Computed values

r2SCAN+rVV10 predicts that an Al atom (in CH3AlCl; bonded to C and Cl, and to 2 O of the surface) of the adsorbed product of the step O-H* + AlMe2Cl → O-AlMeCl* + CH4 on hydroxylated monoclinic ZrO2(-111), with 4.5 bridging OH per nm² (coverage 0.75 per nm²) (remark: the product may have lower forms) has a bond length d(Al-C) of 1.95 angstrom, a bond length d(Al-Cl) of 2.23 angstrom, a shortest Al–O bond length to the surface of 1.73 angstrom, a length of the longest bond from aluminum to surface oxygen of 1.81 angstrom and a perpendicular height above the outermost heavy atom of the adsorbate-free substrate of 0.8 angstrom.
r2SCAN+rVV10 gives an Al atom (in a molecule with no bond to the surface; bonded to 3 C) of intact adsorbed AlEt3 on Ru(0001), with a full layer of H in fcc hollows (coverage 0.99 per nm²) a bond length d(Al-C) of 1.97 angstrom and a perpendicular height above the outermost heavy atom of the adsorbate-free substrate of 3.6 angstrom.